When the reaction AlH3(N(CH3)3)* → AlH3* + N(CH3)3* on Al-terminated Al3Ti(110) precovered with 17.9 Ti per nm² (lateral cell area: 1.4 nm²) is calculated with rev-vdW-DF2 (remark: the surface itself rearranges; the program warned about an electronic state; further bonds break past the saddle), the d_TS(Al-N), breaking bond is 3.67 Å, the magnitude of the TS imaginary frequency with the slab atoms held fixed is 46 cm-1, the net atomic Bader charges summed over the adsorbate in the transition state is -1.70 e and the zero-point energy contribution to the forward activation barrier is -0.09 eV. We ran rev-vdW-DF2 on the reaction Al(N(CH3)2)3* → Al(N(CH3)2)2* + N(CH3)2* on Al-terminated RuAl(100) precovered with 1.9 tmm per nm² (1.61 nm² cell, tmm: trimethylenemethane) and found that its d_TS(Al-N), breaking bond is 2.94 Å, its magnitude of the TS imaginary frequency with the slab atoms held fixed is 141 cm-1, its net atomic Bader charges summed over the adsorbate in the transition state is -0.45 e and its zero-point energy contribution to the forward activation barrier is -0.04 eV. When the reaction AlH3(N(CH3)3)* → AlH3* + N(CH3)3* on Al/Sc-terminated Al3Sc(111) precovered with 2.5 acac per nm² (2.03 nm² cell, acac: acetylacetonate) is calculated with rev-vdW-DF2 (remark: the barrier may be too high, as the path starts above the reactants' lowest state), the d_TS(Al-N), breaking bond is 2.78 Å, the magnitude of the TS imaginary frequency with the slab atoms held fixed is 50 cm-1, the net atomic Bader charges summed over the adsorbate in the transition state is -1.02 e and the zero-point energy contribution to the forward activation barrier is -0.04 eV.